DFT results

With r2SCAN, we obtain for Ti6C5 (C2/m) a calculated density of 4.75 g cm⁻³, a cohesive energy (E$_{coh}$) of 6.95 eV/atom and a total DOS at the Fermi energy of 0.332 per eV per atom.

With r2SCAN, we obtain for the (100) surface plane of niobium monoxide (NbO) (Pm$\bar{3}$m) a meta-GGA (r2SCAN) adsorption energy for *H of -0.595 eV.

With r2SCAN, we obtain for NiNbB$_{3}$ (Cmcm) (remark: the magnetic order is undecided) a largest atomic magnetic moment of 0.16 Bohr magnetons, a μ$_{0M}$ of 0.05 T and an energetic preference for ferromagnetism over the lowest-lying alternative ordering of 3 meV per magnetic atom.

Calculations on the D022 vanadium trialuminide(112) surface (I4/mmm) with r2SCAN yield a vacuum work function of 4.3 eV.

With r2SCAN, we obtain for the ScKS$_{2}$(10$\bar{1}$1) surface (R$\bar{3}$m) a surface energy σ of 0.6 J/m^2.

Calculations on the NiTa(0001) surface (R$\bar{3}$m) with r2SCAN yield a ΔE$_{ads}$ of undissociated CH$_{4}$ at the r²SCAN level of -0.26 eV.

Calculations on pyrophanite (manganese titanate) with a search for hops corrected in HSE06 (with a learned potential, which alone relaxed some or all structures) yield a HSE06 migration barrier of interstitial Cu along the lowest-energy path of 1.133 eV.

Calculations on Cd$_{2}$HgSeS$_{2}$ (Cmc2$_{1}$) with r2SCAN+rVV10 yield an enthalpy of formation of -0.6 eV/atom.